Relaxed structures from a DFT study of Sn on C's site at the 30° Shockley partial in C (Fd-3m)

They can include metastable forms and reference structures, such as a clean host or a free molecule. Learned potentials proposed many of the starting structures, and made any amorphous part.

The defect in the dipole's cell (C575Sn, charge -1, net moment 1 μB), relaxed in r2SCAN:
576
Lattice="13.4648 -12.3769 0.6472 12.7765 12.3769 -0.4994 0 0 10.0687" pbc="T T T"
C 7.851 5.91 -0.18
C 10.809 3.849 -0.056
C 16.613 4.386 -0.063
C 12.252 5.908 -0.055
C 16.604 5.917 -0.079
C 9.326 6.42 -0.116
C 18.048 6.438 -0.121
C 9.341 7.964 -0.106
C 10.814 8.485 -0.053
C 9.399 1.782 -0.021
C 13.769 1.8 0.02
C 10.844 2.308 -0.014
C 15.203 2.322 0.002
C 15.174 3.862 -0.034
C 12.262 4.367 -0.042
C 13.706 6.423 -0.048
C 13.715 7.963 -0.038
C 15.166 8.473 -0.044
C 10.855 10.036 -0.01
C 15.192 10.012 -0.011
C 12.331 10.55 0.022
C 8.114 -0.292 0.136
C 12.392 -0.262 0.09
C 9.505 0.237 0.08
C 13.823 0.256 0.073
C 8.139 -1.852 0.209
C 16.831 -1.791 0.182
C 18.354 -4.399 0.308
C 6.731 -3.938 0.316
C 6.731 -2.452 0.306
C 5.274 -4.424 0.378
C 19.805 -3.894 0.372
C 19.806 -2.362 0.355
C 21.323 -2.096 0.504
C 3.85 -1.857 0.467
C 3.887 -0.28 0.557
Sn 21.315 -0.184 0.635
C 2.509 0.252 0.618
C 2.63 1.816 0.738
C 25.891 -0.256 0.755
C 24.478 0.28 0.78
C 4.128 2.316 0.802
C 4.157 3.86 0.863
C 21.659 2.401 1.025
C 21.675 3.919 1.017
C 5.638 4.353 0.978
C 7.113 6.431 1.045
C 8.604 3.839 1.139
C 18.771 4.439 1.135
C 18.77 5.948 1.12
C 6.024 -0.435 1.202
C 7.181 1.744 1.156
C 20.161 1.976 1.204
C 8.636 2.293 1.188
C 17.353 2.352 1.233
C 12.997 3.854 1.229
C 17.337 3.89 1.191
C 10.067 4.361 1.178
C 14.442 4.373 1.222
C 10.06 5.905 1.165
C 14.432 5.91 1.208
C 11.523 6.423 1.196
C 15.879 6.427 1.191
C 11.535 7.968 1.209
C 15.884 7.958 1.196
C 12.998 8.481 1.229
C 14.559 -0.255 1.346
C 11.652 0.251 1.339
C 15.978 0.267 1.33
C 11.588 1.794 1.271
C 15.931 1.815 1.269
C 13.029 2.313 1.265
C 13.035 10.025 1.268
C 14.493 10.539 1.274
C 11.755 -10.528 1.377
C 13.211 -10.021 1.382
C 13.241 -8.478 1.428
C 14.701 -7.973 1.446
C 13.229 -3.858 1.446
C 13.193 -2.318 1.414
C 10.284 -1.814 1.422
C 14.632 -1.801 1.408
C 10.223 -0.271 1.364
C 18.773 -0.186 1.402
C 7.345 0.203 1.353
C 10.35 -7.952 1.474
C 10.35 -6.421 1.484
C 14.708 -6.43 1.467
C 11.798 -5.908 1.463
C 16.169 -5.923 1.498
C 11.784 -4.373 1.455
C 16.157 -4.376 1.491
C 8.882 -3.878 1.5
C 17.615 -3.862 1.531
C 8.857 -2.343 1.468
C 17.581 -2.311 1.491
C 19.033 -1.769 1.527
C 19.109 -6.463 1.62
C 7.449 -5.926 1.568
C 7.446 -4.41 1.561
C 6.006 -1.906 1.552
C 20.581 -4.39 1.687
C 4.552 -3.911 1.66
C 4.57 -2.389 1.672
C 19.951 0.57 1.726
C 22.081 -3.905 1.802
C 22.095 -2.371 1.829
C 4.738 0.214 1.792
C 23.6 -1.812 1.898
C 1.792 -0.269 1.857
C 0.379 0.262 1.891
C 23.751 -0.225 2.048
C 4.864 1.765 2.058
C 22.428 0.398 2.238
C 22.402 1.907 2.242
C 6.383 2.246 2.304
C 6.382 3.82 2.286
C 20.95 4.445 2.308
C 7.852 5.909 2.34
C 19.469 2.522 2.429
C 19.479 3.987 2.392
C 7.855 4.349 2.357
C 16.602 5.923 2.441
C 9.327 6.418 2.407
C 18.047 6.447 2.4
C 9.34 7.963 2.42
C 9.391 1.78 2.499
C 13.767 1.802 2.539
C 18.054 1.873 2.507
C 10.841 2.306 2.505
C 15.199 2.324 2.522
C 10.808 3.848 2.462
C 15.172 3.865 2.485
C 12.262 4.367 2.476
C 16.61 4.392 2.457
C 12.252 5.909 2.462
C 13.707 6.423 2.469
C 13.717 7.964 2.479
C 10.812 8.485 2.465
C 15.172 8.476 2.473
C 10.847 10.034 2.507
C 15.205 10.017 2.504
C 12.328 10.547 2.541
C 13.919 -10.546 2.625
C 12.395 -0.261 2.609
C 16.667 -0.245 2.632
C 9.465 0.24 2.61
C 13.822 0.258 2.594
C 18.028 0.283 2.603
C 11.058 -9.984 2.678
C 15.388 -10.033 2.652
C 11.076 -8.458 2.712
C 15.423 -8.491 2.705
C 12.523 -7.955 2.7
C 12.527 -6.42 2.717
C 13.978 -5.911 2.721
C 9.613 -4.381 2.747
C 13.964 -4.372 2.715
C 11.052 -3.861 2.714
C 15.414 -3.86 2.728
C 11.021 -2.323 2.683
C 15.374 -2.319 2.694
C 8.116 -1.833 2.731
C 12.454 -1.804 2.661
C 16.813 -1.793 2.706
C 8.022 -0.3 2.664
C 16.896 -7.989 2.755
C 8.178 -6.423 2.804
C 16.906 -6.438 2.776
C 9.624 -5.91 2.758
C 18.376 -5.929 2.842
C 18.372 -4.365 2.827
C 6.712 -3.892 2.838
C 6.698 -2.35 2.827
C 5.27 -4.41 2.898
C 19.848 -3.837 2.893
C 19.843 -2.256 2.873
C 3.885 -1.856 2.982
C 21.383 -1.767 3.078
C 3.993 -0.3 3.062
C 2.557 0.247 3.118
C 20.202 0.487 3.236
C 2.643 1.812 3.25
C 25.894 -0.26 3.284
C 21.575 -0.174 3.329
C 24.492 0.268 3.314
C 4.135 2.31 3.315
C 4.162 3.86 3.377
C 21.672 2.437 3.518
C 21.679 3.942 3.539
C 5.642 4.356 3.493
C 20.23 1.963 3.596
C 18.768 5.955 3.648
C 7.117 6.442 3.559
C 7.159 1.736 3.683
C 8.629 2.287 3.708
C 8.601 3.836 3.657
C 12.997 3.854 3.747
C 17.334 3.895 3.716
C 10.067 4.358 3.697
C 14.442 4.373 3.741
C 18.768 4.449 3.664
C 10.059 5.904 3.682
C 14.432 5.91 3.727
C 11.523 6.422 3.713
C 15.877 6.426 3.71
C 11.536 7.967 3.725
C 15.883 7.956 3.716
C 13 8.479 3.745
C 18.914 -0.192 3.815
C 11.655 0.251 3.85
C 11.59 1.794 3.788
C 15.925 1.817 3.795
C 13.029 2.314 3.784
C 17.348 2.357 3.757
C 13.037 10.022 3.782
C 14.498 10.538 3.787
C 11.761 -10.533 3.9
C 13.212 -10.021 3.902
C 13.241 -8.478 3.947
C 13.192 -2.318 3.934
C 10.285 -1.814 3.934
C 14.629 -1.801 3.93
C 10.23 -0.27 3.873
C 14.55 -0.255 3.879
C 7.27 0.202 3.938
C 15.963 0.267 3.864
C 14.701 -7.97 3.964
C 10.351 -7.942 3.993
C 10.352 -6.416 4.003
C 14.71 -6.427 3.984
C 11.798 -5.906 3.982
C 16.173 -5.917 4.016
C 11.784 -4.371 3.974
C 16.163 -4.369 4.008
C 8.883 -3.877 4.012
C 13.228 -3.858 3.964
C 17.627 -3.846 4.047
C 8.859 -2.342 3.98
C 17.594 -2.294 4.004
C 19.064 -1.737 4.03
C 19.114 -6.454 4.135
C 7.449 -5.922 4.08
C 7.446 -4.408 4.07
C 20.589 -4.366 4.198
C 4.548 -3.914 4.185
C 4.561 -2.396 4.21
C 5.982 -1.903 4.163
C 22.073 -3.871 4.301
C 22.102 -2.315 4.348
C 23.603 -1.814 4.42
C 1.806 -0.27 4.365
C 4.663 0.221 4.375
C 0.391 0.258 4.397
C 5.972 -0.432 4.524
C 23.713 -0.247 4.541
C 22.278 0.297 4.599
C 4.845 1.775 4.586
C 22.362 1.868 4.714
C 6.377 2.258 4.823
C 6.379 3.825 4.803
C 20.953 4.439 4.822
C 19.519 2.403 4.9
C 19.504 3.927 4.889
C 7.854 4.352 4.872
C 7.853 5.915 4.853
C 9.325 6.425 4.916
C 18.047 6.443 4.922
C 9.337 7.979 4.927
C 9.399 1.781 5.013
C 18.105 1.845 5.002
C 10.844 2.307 5.021
C 15.2 2.324 5.043
C 10.81 3.847 4.978
C 15.172 3.864 5.005
C 12.263 4.366 4.993
C 16.611 4.39 4.978
C 12.253 5.907 4.979
C 16.603 5.92 4.961
C 13.707 6.422 4.986
C 13.717 7.961 4.996
C 10.814 8.486 4.979
C 15.167 8.472 4.991
C 10.855 10.03 5.023
C 15.194 10.011 5.023
C 13.924 -10.548 5.139
C 12.389 -0.261 5.131
C 16.745 -0.24 5.12
C 9.505 0.237 5.115
C 13.818 0.257 5.116
C 18.178 0.3 5.073
C 13.767 1.801 5.06
C 12.332 10.545 5.053
C 11.042 -10.013 5.185
C 15.393 -10.035 5.166
C 11.066 -8.471 5.227
C 15.425 -8.491 5.219
C 12.519 -7.963 5.217
C 12.525 -6.423 5.234
C 13.979 -5.912 5.238
C 13.967 -4.371 5.231
C 11.05 -3.861 5.233
C 15.421 -3.856 5.244
C 11.018 -2.323 5.201
C 15.385 -2.312 5.209
C 8.139 -1.851 5.244
C 12.452 -1.804 5.18
C 16.835 -1.785 5.217
C 8.114 -0.292 5.171
C 16.898 -7.989 5.27
C 8.174 -6.421 5.323
C 16.908 -6.436 5.291
C 9.622 -5.909 5.276
C 9.611 -4.38 5.265
C 18.376 -4.361 5.342
C 6.732 -2.451 5.341
C 18.379 -5.926 5.357
C 5.274 -4.421 5.418
C 6.731 -3.936 5.353
C 19.851 -3.831 5.407
C 19.852 -2.254 5.39
C 3.852 -1.857 5.501
C 21.38 -1.775 5.601
C 3.892 -0.28 5.589
C 2.518 0.252 5.649
C 25.89 -0.263 5.781
C 21.527 -0.217 5.804
C 24.467 0.265 5.809
C 2.635 1.817 5.771
C 4.131 2.318 5.835
C 4.16 3.863 5.896
C 21.67 2.401 6.016
C 21.678 3.922 6.046
C 5.641 4.357 6.01
C 20.242 0.43 6.124
C 20.244 1.895 6.132
C 7.117 6.441 6.073
C 6.026 -0.435 6.237
C 7.181 1.744 6.19
C 8.635 2.293 6.222
C 8.604 3.838 6.171
C 17.347 3.88 6.227
C 10.068 4.359 6.21
C 18.783 4.415 6.17
C 10.061 5.902 6.193
C 14.432 5.91 6.244
C 18.776 5.937 6.159
C 11.524 6.421 6.228
C 15.879 6.426 6.228
C 11.538 7.965 6.24
C 15.885 7.958 6.232
C 11.588 1.794 6.307
C 15.946 1.812 6.304
C 13.03 2.313 6.302
C 17.376 2.34 6.265
C 12.998 3.854 6.265
C 14.443 4.372 6.259
C 13.001 8.478 6.261
C 13.04 10.02 6.298
C 14.498 10.537 6.305
C 11.753 -10.54 6.409
C 13.211 -10.026 6.414
C 13.196 -2.317 6.449
C 14.638 -1.799 6.444
C 10.223 -0.272 6.401
C 14.573 -0.256 6.384
C 18.945 -0.207 6.367
C 7.345 0.203 6.388
C 11.652 0.251 6.376
C 16.006 0.267 6.364
C 13.239 -8.482 6.462
C 10.348 -7.953 6.507
C 14.701 -7.972 6.479
C 10.35 -6.422 6.519
C 14.71 -6.428 6.5
C 11.797 -5.909 6.498
C 16.174 -5.918 6.532
C 11.784 -4.373 6.49
C 16.165 -4.369 6.523
C 8.882 -3.878 6.536
C 13.23 -3.858 6.48
C 8.857 -2.343 6.503
C 17.601 -2.296 6.519
C 10.283 -1.814 6.458
C 7.45 -5.927 6.605
C 7.445 -4.41 6.598
C 17.629 -3.847 6.562
C 6.006 -1.906 6.587
C 19.068 -1.748 6.551
C 19.114 -6.454 6.651
C 20.59 -4.369 6.712
C 4.553 -3.911 6.697
C 4.57 -2.389 6.708
C 22.076 -3.877 6.814
C 4.74 0.215 6.826
C 22.109 -2.326 6.861
C 23.613 -1.821 6.931
C 1.802 -0.27 6.882
C 0.397 0.258 6.909
C 23.738 -0.255 7.036
C 22.315 0.284 7.045
C 4.865 1.765 7.091
C 22.374 1.857 7.208
C 6.383 2.246 7.337
C 6.381 3.819 7.319
C 20.954 4.426 7.334
C 19.523 2.396 7.433
C 19.507 3.912 7.408
C 7.854 4.349 7.388
C 7.852 5.907 7.368
C 9.329 6.413 7.426
C 18.051 6.437 7.434
C 9.343 7.95 7.432
C 9.39 1.78 7.533
C 18.111 1.835 7.524
C 10.841 2.306 7.539
C 10.808 3.848 7.496
C 15.178 3.861 7.519
C 12.262 4.366 7.51
C 16.618 4.384 7.49
C 12.252 5.908 7.497
C 16.606 5.917 7.475
C 13.707 6.423 7.504
C 13.718 7.964 7.513
C 10.816 8.478 7.494
C 15.172 8.476 7.507
C 10.857 10.023 7.538
C 15.206 10.017 7.538
C 12.4 -0.261 7.643
C 16.75 -0.243 7.64
C 9.464 0.239 7.645
C 13.832 0.256 7.627
C 18.172 0.284 7.605
C 13.774 1.8 7.573
C 15.21 2.32 7.555
C 12.337 10.543 7.566
C 13.926 -10.548 7.653
C 11.048 -10.017 7.696
C 15.392 -10.034 7.683
C 11.067 -8.474 7.741
C 15.425 -8.491 7.737
C 12.519 -7.964 7.732
C 12.525 -6.424 7.75
C 13.967 -4.372 7.747
C 11.052 -3.863 7.749
C 11.021 -2.324 7.717
C 15.386 -2.314 7.724
C 12.456 -1.804 7.695
C 16.835 -1.789 7.733
C 8.022 -0.3 7.699
C 16.897 -7.989 7.787
C 8.177 -6.434 7.836
C 16.907 -6.438 7.808
C 9.623 -5.915 7.791
C 13.979 -5.913 7.754
C 9.613 -4.384 7.781
C 15.42 -3.857 7.76
C 8.116 -1.833 7.766
C 18.377 -5.929 7.873
C 5.272 -4.415 7.933
C 18.374 -4.366 7.857
C 6.712 -3.894 7.873
C 19.851 -3.84 7.922
C 6.698 -2.351 7.862
C 19.855 -2.261 7.904
C 3.885 -1.856 8.016
C 21.398 -1.788 8.106
C 3.993 -0.3 8.097
C 2.558 0.247 8.15
C 25.918 -0.264 8.279
C 21.595 -0.203 8.252
C 24.533 0.26 8.301
C 2.643 1.811 8.283
C 4.134 2.308 8.348
C 4.16 3.857 8.41
C 21.675 2.408 8.528
C 5.64 4.351 8.525
C 21.678 3.922 8.56
C 7.113 6.43 8.588
C 7.158 1.737 8.717
C 20.253 1.885 8.673
C 8.628 2.287 8.742
C 8.6 3.836 8.69
C 17.346 3.878 8.743
C 10.066 4.359 8.729
C 18.783 4.412 8.687
C 10.059 5.903 8.713
C 18.777 5.933 8.673
C 11.523 6.422 8.747
C 15.879 6.424 8.743
C 15.883 7.955 8.75
C 20.294 0.408 8.754
C 11.591 1.794 8.821
C 15.944 1.811 8.82
C 13.032 2.313 8.816
C 17.372 2.34 8.782
C 12.999 3.854 8.78
C 14.444 4.371 8.773
C 14.432 5.909 8.76
C 11.536 7.966 8.759
C 13 8.48 8.779
C 13.038 10.024 8.816
C 14.497 10.539 8.821
C 11.774 -10.538 8.919
C 13.217 -10.021 8.927
C 10.23 -0.27 8.906
C 14.571 -0.256 8.9
C 18.952 -0.215 8.887
C 11.656 0.251 8.883
C 16.001 0.265 8.881
C 13.242 -8.479 8.977
C 10.349 -7.952 9.023
C 14.701 -7.971 8.996
C 10.351 -6.422 9.035
C 14.709 -6.429 9.017
C 11.798 -5.909 9.014
C 16.171 -5.921 9.048
C 11.784 -4.373 9.007
C 16.161 -4.373 9.039
C 8.883 -3.88 9.046
C 13.23 -3.858 8.997
C 8.859 -2.344 9.014
C 13.196 -2.317 8.966
C 17.596 -2.305 9.034
C 10.285 -1.815 8.968
C 14.637 -1.8 8.96
C 7.268 0.202 8.972
C 7.451 -5.933 9.111
C 7.446 -4.414 9.103
C 17.621 -3.859 9.078
C 19.059 -1.772 9.067
C 19.11 -6.464 9.168
C 20.581 -4.392 9.225
C 4.548 -3.915 9.217
C 4.56 -2.397 9.243
C 5.981 -1.903 9.197
C 22.087 -3.92 9.304
C 22.537 0.381 9.339
C 22.103 -2.405 9.35
C 23.619 -1.827 9.446
C 1.803 -0.27 9.397
C 4.66 0.22 9.41
C 0.388 0.261 9.425
C 23.813 -0.246 9.516
C 5.97 -0.432 9.56
C 4.843 1.775 9.621
C 22.425 1.87 9.683
C 6.378 3.823 9.838
C 6.375 2.257 9.858
C 19.502 3.919 9.933
C 7.853 4.351 9.907
C 20.952 4.424 9.855
C 18.096 1.841 10.044
C 19.506 2.397 9.972
C 18.16 0.296 10.131
C 13.922 -10.548 10.17
C 11.065 -9.992 10.21
C 15.39 -10.036 10.2
C 12.523 -7.957 10.249
C 11.018 -2.324 10.234
C 15.384 -2.315 10.241
C 12.453 -1.805 10.212
C 16.739 -0.243 10.156
C 11.075 -8.463 10.258
C 15.423 -8.495 10.253
C 16.893 -7.996 10.304
C 12.527 -6.421 10.267
C 16.901 -6.449 10.325
C 9.622 -5.914 10.308
C 13.979 -5.912 10.271
C 9.611 -4.383 10.298
C 13.966 -4.371 10.265
C 11.051 -3.862 10.266
C 15.419 -3.858 10.278
C 8.175 -6.43 10.354
C 18.364 -5.946 10.391
